Simulation summary

Q: What does HSE06 give for Pb2CdSe3 in P-3m1?
A: The lattice constant a is 4.252 Å and the lattice constant c is 10.39 Å.

Q: What does r²SCAN+rVV10 give for $\mathrm{Zn_{Ga}}$ (next to 5 Ga) in BaCoGa$_6$ in P4/mmm, #123 (8.33% Zn-doped)?
A: The density of states within about 0.4 eV of the Fermi level is 0.499 states/eV per atom.